Calculated properties

AlCuPt (P3m1)
functional: DFT-PBEsol
in-plane ρ0 × λ (⊥ c): 8.399 10⁻¹⁶ Ω m²
bulk resistivity × MFP, c direction: 7.664 10⁻¹⁶ Ω m²

D022 TiAl3 (I4/mmm)
functional: DFT-PBEsol
in-plane ρ0 × λ (⊥ c): 14.02 10⁻¹⁶ Ω m²
bulk resistivity × MFP, c direction: 14.75 10⁻¹⁶ Ω m²

1T-TiSe2 (P-3m1), at 1 GPa
functional: PBE+D3(BJ)
in-plane ρ0 × λ (⊥ c): 23.32 10⁻¹⁶ Ω m²
bulk resistivity × MFP, c direction: 48.60 10⁻¹⁶ Ω m²

WVCAs (R3m)
functional: DFT-PBE
in-plane ρ0 × λ (⊥ c): 14.38 10⁻¹⁶ Ω m²
bulk resistivity × MFP, c direction: 10.79 10⁻¹⁶ Ω m²

α-titanium (P63/mmc), at 4 GPa
functional: DFT-PBEsol
in-plane ρ0 × λ (⊥ c): 12.10 10⁻¹⁶ Ω m²
bulk resistivity × MFP, c direction: 9.378 10⁻¹⁶ Ω m²

delta-SnAu (P63/mmc)
functional: DFT-PBE
in-plane ρ0 × λ (⊥ c): 10.75 10⁻¹⁶ Ω m²
bulk resistivity × MFP, c direction: 12.66 10⁻¹⁶ Ω m²

L10 GaTi
functional: DFT-PBE
in-plane ρ0 × λ (⊥ c): 8.624 10⁻¹⁶ Ω m²
bulk resistivity × MFP, c direction: 12.63 10⁻¹⁶ Ω m²

AlB2-type tantalum diboride
functional: DFT-PBE
in-plane ρ0 × λ (⊥ c): 5.884 10⁻¹⁶ Ω m²
bulk resistivity × MFP, c direction: 5.783 10⁻¹⁶ Ω m²

TaPbSe2 (P-6m2), at 3 GPa
functional: DFT-PBEsol
in-plane ρ0 × λ (⊥ c): 13.43 10⁻¹⁶ Ω m²
bulk resistivity × MFP, c direction: 53.97 10⁻¹⁶ Ω m²

WC-type molybdenum phosphide
functional: r²SCAN+rVV10
in-plane ρ0 × λ (⊥ c): 13.04 10⁻¹⁶ Ω m²
bulk resistivity × MFP, c direction: 9.155 10⁻¹⁶ Ω m²

Li2Ba (P6/mmm)
functional: DFT-PBE
in-plane ρ0 × λ (⊥ c): 18.43 10⁻¹⁶ Ω m²
bulk resistivity × MFP, c direction: 30.56 10⁻¹⁶ Ω m²

VTaN (P4/nmm)
functional: DFT-PBEsol
in-plane ρ0 × λ (⊥ c): 8.706 10⁻¹⁶ Ω m²
bulk resistivity × MFP, c direction: 26.00 10⁻¹⁶ Ω m²
Poisson's ratio from the Hill-averaged bulk and shear moduli: 0.268
longitudinal sound speed in the polycrystalline material: 6.610 km s⁻¹
transverse acoustic velocity vT in polycrystalline form: 3.722 km s⁻¹
elastic Debye temperature θD: 548.1 K

Ru2Pt (P-3m1)
functional: DFT-PBEsol
in-plane ρ0 × λ (⊥ c): 3.777 10⁻¹⁶ Ω m²
bulk resistivity × MFP, c direction: 8.132 10⁻¹⁶ Ω m²

Sr2N (R-3m)
functional: DFT-PBEsol
in-plane ρ0 × λ (⊥ c): 25.34 10⁻¹⁶ Ω m²
bulk resistivity × MFP, c direction: 181.1 10⁻¹⁶ Ω m²

TiMoGe (R3m)
functional: DFT-PBE
in-plane ρ0 × λ (⊥ c): 10.11 10⁻¹⁶ Ω m²
bulk resistivity × MFP, c direction: 10.58 10⁻¹⁶ Ω m²

CdI2-type rhodium ditelluride
functional: PBE+D3(BJ)
in-plane ρ0 × λ (⊥ c): 10.26 10⁻¹⁶ Ω m²
bulk resistivity × MFP, c direction: 16.86 10⁻¹⁶ Ω m²